Computed values

Within r2SCAN with HSE06 band edges, Ni at the vanadium position in Ba₂VN₃ [Cmce] (in the growth regime where the defect forms most readily) is found to have a formation energy E_f of the defect with charge +2 for a Fermi level at the top of the valence band of 0.04 eV and a formation energy E_f of the defect with charge +1 for a Fermi level at the top of the valence band of 0.51 eV.